Simulation summary

A two-dimensional crystal of HfZrSeS2O3 was studied in LDA (remark: doubtful: the cell and its end members may not have kept one structure), where its mixing enthalpy ΔH_mix with respect to HfZrSeS5 and HfZrSeO5 in the same 2D structure equals 167.7 meV/atom.